DFT results

[r²SCAN] YMnRh₂ (#225): magnetic moment per atom = 1.17 Bohr magnetons per atom
[r2SCAN+U] CoPd₂Cl₆ (#12): magnetic moment per atom = 0.00 Bohr magnetons per atom
[r²SCAN] TiV4PdSb2 (P-4m2): maximum local magnetic moment = 1.36 μB, magnetisation μ_0M = 0.00 T, unsigned degree of spin polarisation at E_F = 0.0 %, energy change from FM to the most stable non-FM ordering = -52 meV per magnetic atom
[r²SCAN] C2N4S2 (C2/m): mean atomic volume = 16.3 Å^3/atom
[r²SCAN] Li5In2Al3S10 (C2): ρ = 2.64 g cm⁻³, decomposition energy (negative if stable) = 5 meV per atom, cohesive energy of the solid = 3.98 eV per atom
[r²SCAN] BaAl₂O(BO₃)₂ (#155): E_form = -3.06 eV per atom
[r²SCAN] rocksaline MgMoN₂: modulus of rigidity = 188 GPa, Young's modulus E = 453 GPa
[r²SCAN] (SeCl3)(SO3Cl) (P-3): E_form = -0.70 eV per atom
[r²SCAN] LuCl3 (C2/m): E_form = -2.57 eV per atom; vs lab value: formation enthalpy -226 kcal/mol (298 K, critical evaluation of experiments)
[PBE0] Ba₄Mg₃(CO₃)₆(C₂O₄) (#5): calculated smallest direct band-gap energy E_g,dir = 6.27 eV, ρ = 3.81 g cm⁻³, decomposition energy (negative if stable) = 32 meV per atom
[PBE] Ca₂La₃Pb₃I (#193): ρ = 6.94 g cm⁻³, decomposition energy (negative if stable) = 20 meV per atom, cohesive energy of the solid = 3.72 eV per atom, density of states at the Fermi level = 0.26 per eV per atom
[r2SCAN+rVV10] CsMgFeS₃ (#63): maximum local magnetic moment = 3.46 μB, magnetisation μ_0M = 0.00 T, energy change from FM to the most stable non-FM ordering = -222 meV per magnetic atom
[r2SCAN+rVV10] TlLu₂AsSe₂ (#166): E_form = -1.58 eV per atom
[r²SCAN] Ba2ZnOsO6 (Fm-3m): energy release (−ΔE) on reactive uptake of CO₂ = 1.78 eV per molecule, CO₂ mass uptake (step 1) = 3.5 %
[r²SCAN] TaFeCoSi (F-43m): magnetic moment per atom = 0.50 Bohr magnetons per atom
[r²SCAN] LiBe3H7 (C2): mean atomic volume = 8.3 Å^3/atom